First-principles data

Formula	Symmetry	System	Theory	net spin within the atom's Voronoi cell [electrons]
diamond cubic Si	Fd-3m	Al on Si's site next to interstitial C, charge 0, spin 1/2, about C2v symmetry, nucleus: C with 2 Si at 1.82 Å and 1 Al at 1.88 Å, part of the defect and with the most spin	r2SCAN on HSE06 geometries	0.576